Computed values

Compound	Space group	Method	Result	experimental value
Rb4La3ScSe8	R-3m	r2SCAN+rVV10 shifted to the HSE06 gap	n∞ 2.28; ε_inf 5.18; RI at 589 nm 2.44; birefringence in the long-wavelength limit 0.130; birefringence at 589 nm 0.186; direct absorption edge (α = 1 μm⁻¹) 3.03 eV	-
ordered LaIn0.5Al0.5O3	P21/c	r2SCAN shifted to the HSE06 gap	n∞ 2.02; ε_inf 4.08; RI at 589 nm 2.06; birefringence in the long-wavelength limit 0.027; birefringence at 589 nm 0.028; Vd 42	-
ZrSb4O12	I4/mmm	r2SCAN shifted to the HSE06 gap	n∞ 1.98; ε_inf 3.92; RI at 589 nm 2.04; birefringence in the long-wavelength limit 0.041; birefringence at 589 nm 0.038; Vd 22	-
LiNpSeS	R3m	r2SCAN shifted to the HSE06 gap	n∞ 2.73; ε_inf 7.45; RI at 589 nm 2.50; birefringence in the long-wavelength limit 0.640; birefringence at 589 nm 0.414; direct absorption edge (α = 1 μm⁻¹) 1.42 eV	-
CdScO(AsO4)	C2/c	r2SCAN shifted to the HSE06 gap	n∞ 1.88; ε_inf 3.53; RI at 589 nm 1.91; birefringence in the long-wavelength limit 0.098; birefringence at 589 nm 0.106; Vd 35	-
CaOBr2	Cm	r2SCAN shifted to the HSE06 gap	n∞ 1.90; ε_inf 3.61; RI at 589 nm 1.96; birefringence in the long-wavelength limit 0.495; birefringence at 589 nm 0.573; Vd 21	-
Ba2(TeO2)(TeO3)	Pm	r2SCAN shifted to the HSE06 gap	n∞ 2.00; ε_inf 4.00; RI at 589 nm 2.08; birefringence in the long-wavelength limit 0.098; birefringence at 589 nm 0.121; direct absorption edge (α = 1 μm⁻¹) 2.68 eV	-
Co3Sb(PO4)4	Pm	r2SCAN+U shifted to the HSE06 gap	n∞ 1.85; ε_inf 3.43; RI at 589 nm 1.82; birefringence in the long-wavelength limit 0.092; birefringence at 589 nm 0.160; direct absorption edge (α = 1 μm⁻¹) 1.94 eV	-
Te	P63mc	r2SCAN+rVV10 shifted to the HSE06 gap	n∞ 6.53; ε_inf 42.7; RI at 589 nm 4.24; birefringence in the long-wavelength limit 0.112; birefringence at 589 nm 0.962; direct absorption edge (α = 1 μm⁻¹) 0.61 eV	Te (P3121): electronic permittivity = 38 (along c, 298 K), size of the birefringence = 1.45 (single crystal); Te (trigonal, P3121): refractive index = 4.8 (polycrystal, extrapolated to infinite wavelength)
BiSiTe3	P-31m	r2SCAN shifted to the HSE06 gap with spin–orbit coupling	n∞ 4.17; ε_inf 17.4; RI at 589 nm 4.36; birefringence in the long-wavelength limit 0.538; birefringence at 589 nm 0.509; direct absorption edge (α = 1 μm⁻¹) 0.74 eV	-
C32H28Co3N6O10	P-1	r2SCAN+rVV10 shifted to the HSE06 gap	n∞ 1.73; ε_inf 3.00; RI at 589 nm 1.77; birefringence in the long-wavelength limit 0.212; birefringence at 589 nm 0.251; Vd 22	-
C13H15Cl4NO4	P21	r2SCAN+rVV10 shifted to the HSE06 gap	n∞ 1.71; ε_inf 2.92; RI at 589 nm 1.74; birefringence in the long-wavelength limit 0.128; birefringence at 589 nm 0.144; Vd 27	-
LiPbAcS3	P21/m	r2SCAN+rVV10 shifted to the HSE06 gap	n∞ 2.54; ε_inf 6.46; RI at 589 nm 2.72; birefringence in the long-wavelength limit 0.022; birefringence at 589 nm 0.018; Vd 11	-
CrVI4	P-1	r2SCAN+U+rVV10 shifted to the HSE06 gap	n∞ 2.15; ε_inf 4.63; RI at 589 nm 2.28; birefringence in the long-wavelength limit 0.131; birefringence at 589 nm 0.192; direct absorption edge (α = 1 μm⁻¹) 2.24 eV	-
BaRuIrO6	P312	r2SCAN shifted to the HSE06 gap	n∞ 2.75; ε_inf 7.54; RI at 589 nm 4.38; birefringence in the long-wavelength limit 0.753; birefringence at 589 nm 1.870; direct absorption edge (α = 1 μm⁻¹) 2.01 eV	-
SrCuCmSe3	Cmcm	r2SCAN+rVV10 shifted to the HSE06 gap	n∞ 2.63; ε_inf 6.94; RI at 589 nm 2.88; birefringence in the long-wavelength limit 0.090; birefringence at 589 nm 0.120; direct absorption edge (α = 1 μm⁻¹) 2.61 eV	-